Calculated properties

When AgRu2Al3In (space group Amm2) ((001) plane strained biaxially by +1.2%) is calculated with HSE06, the mean density of states in a window of roughly ±0.4 eV centred on E_F is 0.216 states/eV per atom.
When Al7P6Sb (space group Cm) is calculated with DSH, the calculated direct band gap is 1.356 eV.